- Ti4C5 in I4/m, on the lattice of Ti4N5: AM05 mean density of states in a window of roughly ±0.2 eV centred on EF 0.360 states/eV per atom
- LaAgSn in F-43m: DFT-PBEsol bulk modulus B0 70 GPa
- TiPdCuIn in F-43m: r2SCAN+D3(BJ)-ATM+SOC formation energy per atom -0.4 eV per atom
- MgRhSi in P-62m: DFT-PBEsol (remark: doubtful) electrical resistivity at 300 K 61 μΩ-cm
- Mn2InP2 in Cmmm, on the lattice of Mn2InB2: DFT-PBEsol lowest q = 0 optical phonon frequency ν_opt (minus sign if imaginary) -180.7 cm^-1
- Fe6PbSi in P4/mmm: PET-OMat-S (machine-learned potential) formation energy per atom 0.1 eV per atom
- BaBiAsO6 in P312: DFT-PBEsol (remark: doubtful) hole eff. mass (directional harmonic avg.) 4.934 m_0
- In7N3Sb4 in R3, at 6 GPa: HISS+SOC V/N 22 Å3/atom
- Ti2V3Fe in R-3m: DFT-r2SCAN V/N 14 Å3/atom
- ScZrP in P4/nmm: MACE-MPA-0 (machine-learned potential) V/N 19 Å3/atom
- Ba2VO4 in I4/mmm, +3% biaxial strain in the (100) plane, other dimensions held: DFT-r2SCAN largest local magnetic moment (spin contribution) 0.854 Bohr magnetons, ΔE vs. the undeformed cell 17.12 meV atom⁻¹, average in-plane normal stress (+ tensile, − compressive) 5.435 GPa
- CsKAuSb in Ama2: DFT-PBEsol θD^el 102.0 K
- BaCu2HfS4 in I222: DFT-r2SCAN static dielectric constant 13
- ZrAuGa2 in P4/mmm: DFT-r2SCAN electrical resistivity at 300 K 19 μΩ-cm
- Na4ZnSb2 in R-3m: DFT-r2SCAN hole eff. mass (directional harmonic avg.) 0.620 m_0
- Ag2SnTe3 in Imm2: PET-OMat-S (machine-learned potential) formation energy per atom -0.2 eV per atom